crystal; symmetry; system; functional; remark; result; lab value
RbIBr; C2/m; -; N12; -; "mean electronic dielectric constant ε∞ 3.355; isotropically averaged refractive index n(λ → ∞) 1.832"; -
Hg2As3P; Pc; -; DFT-PBEsol; -; bulk modulus K 53 GPa; -
Cs2K2AuCl3; P4/mmm; -; BEEF-vdW; -; bulk modulus K 12 GPa; -
AlCd₂LiSe₄; I-42m; -; DFT-PBEsol; -; "stiffness matrix element C13 38.56 GPa; stiffness matrix element C33 54.73 GPa; stiffness matrix element C44 24.11 GPa; Poisson's ratio (Hill) 0.337; longitudinal wave speed cL in a polycrystal 3.740 km s⁻¹; transverse acoustic velocity vT in polycrystalline form 1.854 km s⁻¹"; -
SiP; R3m; -; r²SCAN-L; doubtful: it includes the strain energy of another functional's geometry; formation energy -0.16 eV atom⁻¹; SiP (Cmc21): formation enthalpy -62 kJ/mol (298 K, relative to white phosphorus)
SnCdSe₂; P4/mmm; lattice parameters set to CdPbSe₂ values; rVV10; without LO-TO splitting; top zone-centre optical mode 103 cm^-1; -
Cd₃Ba₂Ge; R-3m; -; hybrid DFT (HSE06); -; softest optical mode frequency at q = 0 (negative if unstable) 38.70 cm^-1; -
Au₆BSn₂; Fm-3m; -; DFT-PBEsol; without LO-TO splitting; top zone-centre optical mode 432 cm^-1; -
Cu₂Ca; Imma; -; PET-OMat-S (machine-learned potential); -; average volume per atom 18.5 A^3/atom; -
BiIn₄Sb₃S₁₂; Pm; -; DFT (r2SCAN); -; formation energy -0.58 eV atom⁻¹; -
Al₃La₂Ge; P-6m2; lattice parameters set to Sr₂Al₃Ge values; TASK; -; N(E) within ~0.2 eV of EF 0.398 states/eV per atom; -
ordered Mg₀.₅Zn₁.₅Pt; Cmmm; -; DFT (r2SCAN); -; "unit cell dimension a 5.124 Å; b lattice parameter 8.882 Å; unit cell dimension c 4.248 Å; ρ 10.49 g/cm^3; average nearest-neighbor distance 2.637 Å; mean bond length at the Pt site for 6-fold coordination 2.589 Å"; -